MnS2 (space group Pa-3); GGA-PBEsol; N(E) within ~0.4 eV of EF: 0.631 states/eV per atom; DOS spin polarization near EF: -94.45 %; largest single-site spin moment (m_max): 1.066 Bohr magnetons [measured: MnS2 (pyrite, Pa-3): ordered moment 5 μB (for Mn)]